crystal; symmetry; case; experiment; method; remark; result
InGaZnO4 (indium gallium zinc oxide); P2/m; gallium-site rhodium (Rh_Ga), with its cations ordered, net spin 0 μB at charge +2 and 1 μB at charge +1; -; HISS; this method missed its lab check; "(+/2+) thermodynamic transition level above the valence band edge 0.85 eV; (+/2+) thermodynamic transition level below the conduction band edge 3.19 eV"
Hf substitutional at the S site of freestanding single-layer 2H-MoS2; -; -; -; dielectric-dependent range-separated hybrid r²SCAN; "a charge is only barely stable; such values missed their lab check"; "(−/0) thermodynamic transition level above the valence band edge 2.73 eV; (−/0) thermodynamic transition level below the conduction band edge 0.02 eV; ε(0/-1) vs. vacuum -3.93 eV"
gallium(III) antimonide-I; -; boron interstitial (B_i); -; DFT-HSE06; "an unsure finite-size correction; a lower state may be missing; the guest may have taken a host atom's site; spin-orbit coupling matters here, and is left out; this method missed its lab check"; "(−/+) thermodynamic transition level above the valence band edge 0.58 eV; (−/+) thermodynamic transition level below the conduction band edge 0.30 eV"
3C-carborundum; -; silicon vacancy (V_Si), net spin 2 μB at charge 0 and 3 μB at charge -1, in a metastable form at charge 0; -; HISS; "may be a broken-symmetry spin state; this method missed its lab check"; "(−/0) thermodynamic transition level above the valence band edge 1.82 eV; (−/0) thermodynamic transition level below the conduction band edge 0.94 eV"
oxygen interstitial defect in a-In-Ga-O, In/Ga = 1/5; -; at a site where it rests at charge 0 as a peroxide ion, with O bonded to Ga at 1.89 Å, In at 2.19 Å, and O bonded to Ga at 1.92 Å, Ga at 1.99 Å; -; DFT-r2SCAN; "a learned potential made the glass; not checked against measurements, and a related check on crystals missed; one site in one model"; (2−/0) thermodynamic transition level above the valence band edge 0.67 eV
diamond (carbon); -; arsenic on a lattice site neighboring aluminum on a lattice site (As_C–Al_C), in its lowest form at each charge; -; DFT-r2SCAN; the pair may not be bound; "(+/2+) thermodynamic transition level above the valence band edge 0.06 eV; linear pressure coefficient of ε(+2/+1) − E_VBM 7 meV/GPa; pressure coefficient of the (+2/+1) transition level relative to the conduction band, as depth below the CBM -2 meV/GPa"
ZB indium(III) phosphide; -; indium-site iron (Fe_In); InP (F-43m): defect level above the valence band = 0.7 eV (for Fe, deep acceptor), defect level below the conduction band = 0.58 eV (for Fe, acceptor, most probable value); r²SCAN+rVV10 with HSE06 band edges; "less sure for a partly filled d or f shell; this method missed its lab check"; "(−/0) thermodynamic transition level above the valence band edge 0.92 eV; (−/0) thermodynamic transition level below the conduction band edge 0.50 eV"
N_O in amorphous In-Ga-Zn-O (In:Ga:Zn = 3:2:1); -; at an O site originally bonded to Ga at 1.87 Å, Zn at 2.04 Å, Zn at 2.09 Å, In at 2.10 Å; -; DFT-HSE06; "a learned potential made the glass; not checked against measurements, and a related check on crystals missed; one site in one model; includes a lasting rearrangement of the glass"; (−/+) thermodynamic transition level above the valence band edge 1.42 eV
interstitial O in amorphous In-Ga-Zn oxide (In:Ga:Zn = 2:1:1); -; at a site where it rests at charge 0 as a peroxide ion, with O bonded to In at 2.25 Å, In at 2.38 Å, In at 2.43 Å, and O bonded to In at 2.27 Å, Ga at 2.34 Å, In at 2.47 Å; -; DFT-HSE06; "a learned potential made the glass; not checked against measurements, and a related check on crystals missed; one site in one model; includes a lasting rearrangement of the glass"; (2−/0) thermodynamic transition level above the valence band edge 1.59 eV
B4 zinc(II) oxide; -; oxygen-site carbon (C_O); -; r²SCAN with HSE06 band edges; the host's gap may be too narrow; "(0/+) thermodynamic transition level above the valence band edge 1.35 eV; (0/+) thermodynamic transition level below the conduction band edge 1.19 eV; (−/0) thermodynamic transition level above the valence band edge 2.20 eV; (−/0) thermodynamic transition level below the conduction band edge 0.34 eV"
N on O's site in amorphous Ga-Zn oxide (Ga:Zn = 5:1); -; at an O site originally bonded to Ga at 1.85 Å, Ga at 1.85 Å, Ga at 1.89 Å; -; DFT-HSE06; "a learned potential made the glass; not checked against measurements, and a related check on crystals missed; one site in one model"; (−/+) thermodynamic transition level above the valence band edge 2.26 eV
substitutional defect Bi_Sn in an unsupported 1T-SnSe2 sheet one monolayer thick; -; -; -; r²SCAN+rVV10; such values missed their lab check; "(−/0) thermodynamic transition level above the valence band edge 0.54 eV; (−/0) thermodynamic transition level below the conduction band edge 0.56 eV; ε(0/-1) vs. vacuum -5.80 eV"
alpha-quartz SiO2; P3221; C on Si's site; -; DFT-HSE06; "a charge may not be stable; the host's gap may be too narrow"; "(0/+) thermodynamic transition level above the valence band edge 0.88 eV; (0/+) thermodynamic transition level below the conduction band edge 6.94 eV"
Zn2SnO4; P4122; Ag on Sn's site; -; r²SCAN with HSE06 band edges; "less sure for a partly filled d or f shell; the host's gap may be too narrow"; "(0/+) thermodynamic transition level above the valence band edge 1.27 eV; (0/+) thermodynamic transition level below the conduction band edge 2.00 eV; (−/0) thermodynamic transition level above the valence band edge 1.90 eV; (−/0) thermodynamic transition level below the conduction band edge 1.37 eV; (2−/−) thermodynamic transition level above the valence band edge 2.95 eV; (2−/−) thermodynamic transition level below the conduction band edge 0.32 eV"
α-trisilicon tetranitride; P31c; silicon-site iridium (Ir_Si), on the 6c site with 4 N neighbours at a mean 1.74 Å; -; DD-RSH-CAM; "spin-orbit coupling matters here, and is left out; less sure for a partly filled d or f shell"; "(0/+) thermodynamic transition level above the valence band edge 2.64 eV; (0/+) thermodynamic transition level below the conduction band edge 4.61 eV; (−/0) thermodynamic transition level above the valence band edge 3.82 eV; (−/0) thermodynamic transition level below the conduction band edge 3.43 eV; (2−/−) thermodynamic transition level above the valence band edge 4.92 eV; (2−/−) thermodynamic transition level below the conduction band edge 2.33 eV"
HfSiO4 (hafnium orthosilicate); I41/amd; hafnium-site bismuth (Bi_Hf), in its lowest form at each charge; -; DFT-HSE06; not checked against measurements; "(0/+) thermodynamic transition level above the valence band edge 1.87 eV; linear pressure coefficient of ε(+1/0) − E_VBM 40 meV/GPa; pressure coefficient of the (+1/0) transition level relative to the conduction band, as depth below the CBM -16 meV/GPa"